First-principles data

TiBr* + H* → Ti* + HBr* on an Al-terminated Al3Ti(110) slab by rev-vdW-DF2 (remark: the saddle is mainly another motion than the bond's breaking) => Ti-Br distance in the transition state (breaking bond) 4.52 Å, Br-H distance in the transition state (forming bond) 1.47 Å, magnitude of the transition state's imaginary frequency (rigid slab) 102 cm-1, net Bader charge on the adsorbate in the transition state 0.50 e, zero-point correction to the forward barrier -0.04 eV
gaseous CrO⁺, quartet, cation of: chromium monoxide by ωB97X-D3(BJ) => zero-point energy 0.059 eV, harmonic wavenumber 952 cm-1
(0001) generalized stacking fault at a displacement of ½ × 1/3[1-100] in random hcp Ru0.75Re0.25, segregation-free by r2SCAN (remark: rough) => expansion normal to the fault 0.11 Å
reaction Ti(cyclo[CCHCHCHCHCH])* → Ti* + cyclo[CCHCHCHCHCH]* on Al-terminated γ-TiAl(110) by optB88-vdW//rev-vdW-DF2 (remark: the same calculation in rev-vdW-DF2 missed its lab check; no saddle was found on the path; the top lies below the separated reactants or products) => energy of the proposed path's top above the adsorbed reactant 1.58 eV
Cl on O's site in amorphous In-Zn oxide (In:Zn = 1:5), at an O site originally bonded to Zn at 1.94 Å, Zn at 1.94 Å, Zn at 2.03 Å, Zn at 2.14 Å, Fermi level at the conduction band minimum, against ½Cl2 and ½O2 by HISS (remark: a learned potential made the glass; not checked against measurements; one site in one model; includes a lasting rearrangement of the glass) => formation energy (charge -1) 2.91 eV
amorphous HfO2 with 6.7 OH per nm², surface Hf atom (bonded to 6 O, and to C of the adsorbate; 3.2 Å below the adsorbate-free surface's top heavy atom) beside intact adsorbed 1,3-dimethylimidazol-2-ylidene, coverage 0.84 per nm² by HSE06 ΔSCF on r²SCAN+rVV10 geometries (remark: its lab check passed, but had no case like this; one small patch, and a learned potential made the glass; its calibration, in a metal, may not carry over; less sure for a transition metal in a compound) => core-level Hf 4f7/2 binding energy (from the vacuum level of the adsorbate-free surface, calibrated to one measured line) 20.65 eV
c-silicon, Sb_Si–F_i pair, minimum-energy configuration at every charge state by DD-r²SCAN (remark: the pair may not be bound) => relaxation volume (charge +2, Fermi level at the valence band top) 25.5 Å³, relaxation volume (charge +2, Fermi level at the conduction band bottom) 20.0 Å³, slope of the formation energy with tensile biaxial strain in the (001) plane (charge +2, Fermi level at the valence band top, minimum over orientations) -202 meV/%, slope of the formation energy with tensile biaxial strain in the (001) plane (charge +2, Fermi level at the valence band top, maximum over orientations) -194 meV/%, slope of the formation energy with tensile strain under uniaxial stress along [110] (charge +2, Fermi level at the valence band top, minimum over orientations) -139 meV/%, slope of the formation energy with tensile strain under uniaxial stress along [110] (charge +2, Fermi level at the valence band top, maximum over orientations) -48 meV/%
PZO in Pbam, Ag_Pb center, Wyckoff position 4h, coordinated by 8 O at 2.73 Å on average by HSE06 (remark: a charge may not be stable) => lowest stable charge -3 e
surface reaction SiCl2_ads → SiCl_ads + Cl_ads on CoSi(100), Co/Si termination by RPBE//rev-vdW-DF2 (remark: the saddle has no imaginary mode on a rigid slab) => activation barrier from the adsorbed reactant 0.19 eV, energy of the transition state relative to the gas-phase reactant -1.36 eV
ferroelectric Pca2_1 Hf0.5Zr0.5O2(001) film sandwiched between Mo(110) electrodes under short-circuit conditions, 8 cation planes thick, ordered alloy, at +2% biaxial strain, bcc Mo strained to fit the film, abrupt single-domain model, polarization counted from cubic fluorite, planes counted from the interface that the polarization points away from by r²SCAN+rVV10 (remark: not checked against measurements) => out-of-plane polar cation-anion offset in cation plane 2 0.26 Å, out-of-plane polar cation-anion offset in cation plane 3 0.27 Å, out-of-plane polar cation-anion offset in cation plane 4 0.27 Å, out-of-plane polar cation-anion offset in cation plane 5 0.28 Å, out-of-plane polar cation-anion offset in cation plane 6 0.28 Å, out-of-plane polar cation-anion offset in cation plane 7 0.29 Å
clean RuAl(110) slab, O atom (in C8H10O2Ru; bonded to C, and to Ru of the surface; one of 2 alike) of reacted tricarbonyl(2,3-dimethylbutadiene)ruthenium (split into C8H10O2Ru (on Al and Ru) and CO (on Ru)), adsorbed at an areal density of 1.00/nm² by r²SCAN ΔSCF on r²SCAN+rVV10 geometries (remark: its lab check passed, but had no case like this; other products may be lower) => core-level O 1s binding energy (from the Fermi level, calibrated to one measured line) 530.71 eV
polar o-ZrO2 with 6.25% of the cations replaced by Gd and 1.56% of the O sites left vacant as compensation, (111) film, -2% biaxial strain, one Zr30Gd2O63 SQS by r²SCAN+rVV10 (remark: the polar phase is strongly distorted) => volume per cation site 33.84 Å³, mean polar displacement of the anions from their fluorite sites 0.185 Å, mean in-plane stress (positive if tensile) -4.9 GPa
tin-doped tetragonal-phase ZrO2 (P42/nmc), doping level 25% of cation sites, zero pressure, one Zr24Sn8O64 SQS by r2SCAN (remark: the same calculation in r2SCAN+rVV10 missed its lab check; the tetragonal cell is distorted, and is tetragonal only on average; linear only in small fields) => mean static permittivity (at fixed strain) 48.5, lowest principal static permittivity (at fixed strain) 17.8, middle principal static permittivity (at fixed strain) 49.8, highest principal static permittivity (at fixed strain) 77.8
Co(CO)3(NO) on clean Co(0001), intact molecule, surface coverage 1.19 nm^-2 by rev-vdW-DF2 (remark: the same calculation in r2SCAN+rVV10 missed its lab check) => adsorption energy (negative if bound) -2.58 eV
gaseous Sn(OMe)3, name: trimethoxotin by ωB97X-D3(BJ) => zero-point energy 3.387 eV
H2O impurity (one molecule, intact or as two OH) in underdense amorphous InGaZnO4 (5.53 g/cm³), at a site beside a void where it rests at charge 0 as two hydroxyls, with O bonded to Ga at 1.97 Å, Zn at 2.01 Å, and O bonded to Ga at 1.90 Å, Ga at 1.91 Å by HSE06 (relaxed in HSE06) (remark: a learned potential made the glass; not checked against measurements, and a related check on crystals missed; one site in one model; includes a lasting rearrangement of the glass) => energy as two hydroxyls less that as the whole molecule -0.28 eV
BH2OC(CH3)(CHC(CH3)(O)) on Mo(321) by detailed balance with unit sticking on r²SCAN+rVV10//rev-vdW-DF2 (remark: the same calculation in rev-vdW-DF2 missed its lab check on binding energies) => log10 of the desorption rate constant in s⁻¹ (200 °C) -24.8, log10 of the desorption rate constant in s⁻¹ (300 °C) -17.1, log10 of the desorption rate constant in s⁻¹ (400 °C) -11.7
In-Zn-O in the amorphous phase (In:Zn at. ratio 1:2), In atom (bonded to 6 O; 3.81 Å from the defect) at an O vacancy (charge 0; the missing O was bonded to 1 In and 3 Zn; nearest metals In at 1.3 Å, Zn at 1.7 Å, Zn at 2.4 Å, Zn at 2.6 Å and Zn at 3.5 Å) by r2SCAN (remark: such values missed their lab check, which had only other elements; a learned potential made the glass) => quadrupole coupling C_Q of ¹¹⁵In -169 MHz, field-gradient asymmetry η 0.59
germanium-I, S_Ge center by r²SCAN with HSE06 band edges (remark: this method missed its lab check) => lowest stable charge 0.00 e
TiN (100), bare, reaction MoCp2H2 → MoH2(C5H5)* + C5H5* (MoCp2H2 = bis(cyclopentadienyl)dihydridomolybdenum) at a full inhibitor layer of acetic acid (bound by AcOH → C2H3O2* + ½ H2; 5.6 per nm²), 1.78 nm² periodic slab model by optB88-vdW//r²SCAN+rVV10 (remark: not checked against measurements; from a constrained structure, not a true saddle) => transition-state energy (relative to the separated reactants) 4.09 eV, activation barrier (from the adsorbed state) 4.74 eV, shift of the transition-state energy by the inhibitor (inhibited less uninhibited surface, each at its best site) 6.04 eV
two-atom system of uncharged O and Cu in free space, lowest-lying state found, measured from the free-atom dissociation limit by scalar-relativistic CCSD(T) (remark: not checked against measurements; less sure, as one determinant describes the pair poorly) => interaction energy (1.5 Å apart) -1.505 eV
gaseous AlMe(OEt), name: ethoxo(methyl)aluminium by ωB97M-V without VV10//ωB97X-D3(BJ) (remark: not checked against measurements) => mean static electronic polarizability 12.5 Å³
the aqueous cleavage of the Si-O bond of Si(CH3)3-OSiH3 (a cluster model of a low-k organosilicate) by acetic acid, 3 further explicit waters, etchant at 1 mol/L, associative path by ωB97M-V/SMD//B3LYP-D4 (remark: this method missed its lab check) => gas-phase electronic part of the Gibbs energy barrier at 25 °C 89.9 kJ/mol, continuum solvation part of the Gibbs energy barrier at 25 °C -36.5 kJ/mol, zero-point part of the Gibbs energy barrier at 25 °C 7.0 kJ/mol, thermal enthalpy part of the Gibbs energy barrier at 25 °C -1.3 kJ/mol, entropic (-TΔS) part of the Gibbs energy barrier at 25 °C 56.2 kJ/mol
dissociation of adsorbed SiHN(CH3)2 into SiN(CH3)2* and H* on Si-terminated CoSi2(111) by harmonic transition-state theory on RPBE//rev-vdW-DF2 => log10 of the forward rate constant in s⁻¹ (200 °C) 5.8, log10 of the forward rate constant in s⁻¹ (300 °C) 7.2, log10 of the forward rate constant in s⁻¹ (400 °C) 8.1, log10 of the backward rate constant in s⁻¹ (300 °C, per site at unit coverages) 2.4